Within r2SCAN+rVV10 and r2SCAN, monoclinic AgInAl4Se8 in C2, no. 5 (remark: signs depend on the cell's orientation) is found to have a piezoelectric matrix element d14 (strain-charge form) of -2.0 pC/N, a piezoelectric matrix element d16 (strain-charge form) of 5.4 pC/N, a piezoelectric matrix element d21 (strain-charge form) of 4.5 pC/N, a piezoelectric matrix element d22 (strain-charge form) of -3.4 pC/N, a piezoelectric matrix element d23 (strain-charge form) of -1.5 pC/N and a piezoelectric matrix element d25 (strain-charge form) of -3.5 pC/N. monoclinic Nb12WO33 was studied in DFT (r2SCAN) (remark: signs depend on the cell's orientation), where its piezoelectric matrix element d14 (strain-charge form) equals -0.8 pC/N, its piezoelectric matrix element d16 (strain-charge form) equals -1.4 pC/N, its piezoelectric matrix element d21 (strain-charge form) equals 3.1 pC/N, its piezoelectric matrix element d22 (strain-charge form) equals -7.5 pC/N, its piezoelectric matrix element d23 (strain-charge form) equals 2.6 pC/N and its piezoelectric matrix element d25 (strain-charge form) equals -2.0 pC/N. triclinic Be2(BO3)(OH)·H2O in P1, no. 1 was studied in r2SCAN+rVV10 and r2SCAN (remark: signs depend on the cell's orientation), where its piezoelectric matrix element d21 (strain-charge form) equals 0.5 pC/N, its piezoelectric matrix element d22 (strain-charge form) equals 0.7 pC/N, its piezoelectric matrix element d23 (strain-charge form) equals 3.4 pC/N, its piezoelectric matrix element d24 (strain-charge form) equals -1.2 pC/N, its piezoelectric matrix element d25 (strain-charge form) equals 1.4 pC/N and its piezoelectric matrix element d26 (strain-charge form) equals -1.0 pC/N. Within r2SCAN+rVV10 and r2SCAN, AgInGeSe4 in I-4 (remark: signs depend on the cell's orientation) is found to have a piezoelectric matrix element d14 (strain-charge form) of 7.2 pC/N, a piezoelectric matrix element d15 (strain-charge form) of 0.6 pC/N, a piezoelectric matrix element d31 (strain-charge form) of -0.6 pC/N and a piezoelectric matrix element d36 (strain-charge form) of 3.9 pC/N. Within r2SCAN+rVV10 and r2SCAN, monoclinic ordered CdSnSb0.5P1.5 in C2, no. 5 (remark: signs depend on the cell's orientation) is found to have a piezoelectric matrix element d14 (strain-charge form) of 1.1 pC/N, a piezoelectric matrix element d16 (strain-charge form) of 0.7 pC/N, a piezoelectric matrix element d21 (strain-charge form) of 0.6 pC/N, a piezoelectric matrix element d22 (strain-charge form) of 1.1 pC/N, a piezoelectric matrix element d23 (strain-charge form) of -1.5 pC/N and a piezoelectric matrix element d25 (strain-charge form) of 0.0 pC/N. Within DFT (r2SCAN), tetragonal Hf2TiNi4Sb4 in I-42m, no. 121 (remark: signs depend on the cell's orientation) is found to have a piezoelectric matrix element d14 (strain-charge form) of -2.0 pC/N and a piezoelectric matrix element d36 (strain-charge form) of -1.0 pC/N. tetragonal Cu6NbVSe8 in P-42m, no. 111 was studied in DFT (r2SCAN) (remark: signs depend on the cell's orientation), where its piezoelectric matrix element d14 (strain-charge form) equals -6.0 pC/N and its piezoelectric matrix element d36 (strain-charge form) equals -5.9 pC/N. Within DFT (r2SCAN), RhSi3P3 in P21 (remark: signs depend on the cell's orientation) is found to have a piezoelectric matrix element d14 (strain-charge form) of -0.4 pC/N, a piezoelectric matrix element d16 (strain-charge form) of -0.1 pC/N, a piezoelectric matrix element d21 (strain-charge form) of 0.4 pC/N, a piezoelectric matrix element d22 (strain-charge form) of 0.0 pC/N, a piezoelectric matrix element d23 (strain-charge form) of -0.1 pC/N and a piezoelectric matrix element d25 (strain-charge form) of 0.4 pC/N. hexagonal Na6CoSe4 in P6_3mc, no. 186 was studied in r2SCAN and HSE06 (remark: signs depend on the cell's orientation), where its piezoelectric matrix element d15 (strain-charge form) equals 8.6 pC/N, its piezoelectric matrix element d31 (strain-charge form) equals 6.0 pC/N and its piezoelectric matrix element d33 (strain-charge form) equals -16.0 pC/N. Within DFT (r2SCAN), cubic LiGaRh4O8 in F-43m, no. 216 (remark: signs depend on the cell's orientation) is found to have a piezoelectric matrix element d14 (strain-charge form) of -0.7 pC/N. Within DFT (r2SCAN), hexagonal CaSO4 in P6_422, no. 181 (remark: signs depend on the cell's orientation) is found to have a piezoelectric matrix element d14 (strain-charge form) of 0.9 pC/N. Ba3ZnB5O10(PO4) in Pmn21 was studied in DFT (r2SCAN) (remark: signs depend on the cell's orientation), where its piezoelectric matrix element d15 (strain-charge form) equals 2.8 pC/N, its piezoelectric matrix element d24 (strain-charge form) equals -10.1 pC/N, its piezoelectric matrix element d31 (strain-charge form) equals 3.9 pC/N, its piezoelectric matrix element d32 (strain-charge form) equals -2.4 pC/N and its piezoelectric matrix element d33 (strain-charge form) equals -1.7 pC/N. Within DFT (r2SCAN), triclinic BaAlSi5O2N7 in P1, no. 1 (remark: signs depend on the cell's orientation) is found to have a piezoelectric matrix element d21 (strain-charge form) of -1.0 pC/N, a piezoelectric matrix element d22 (strain-charge form) of 2.9 pC/N, a piezoelectric matrix element d23 (strain-charge form) of -1.9 pC/N, a piezoelectric matrix element d24 (strain-charge form) of 6.6 pC/N, a piezoelectric matrix element d25 (strain-charge form) of -3.5 pC/N and a piezoelectric matrix element d26 (strain-charge form) of 0.3 pC/N. BeCdGe2P4 in I-4 was studied in DFT (r2SCAN) (remark: signs depend on the cell's orientation), where its piezoelectric matrix element d14 (strain-charge form) equals 0.9 pC/N, its piezoelectric matrix element d15 (strain-charge form) equals 0.1 pC/N, its piezoelectric matrix element d31 (strain-charge form) equals 0.6 pC/N and its piezoelectric matrix element d36 (strain-charge form) equals 1.5 pC/N. monoclinic BaB2S4 in Cc, no. 9 was studied in DFT (r2SCAN) (remark: signs depend on the cell's orientation), where its piezoelectric matrix element d31 (strain-charge form) equals 3.8 pC/N, its piezoelectric matrix element d32 (strain-charge form) equals -7.2 pC/N, its piezoelectric matrix element d33 (strain-charge form) equals 11.1 pC/N and its piezoelectric matrix element d35 (strain-charge form) equals 21.9 pC/N. orthorhombic La2WO6 in P2_12_12_1, no. 19 was studied in DFT (r2SCAN) (remark: signs depend on the cell's orientation), where its piezoelectric matrix element d14 (strain-charge form) equals 0.6 pC/N, its piezoelectric matrix element d25 (strain-charge form) equals 13.8 pC/N and its piezoelectric matrix element d36 (strain-charge form) equals -4.6 pC/N.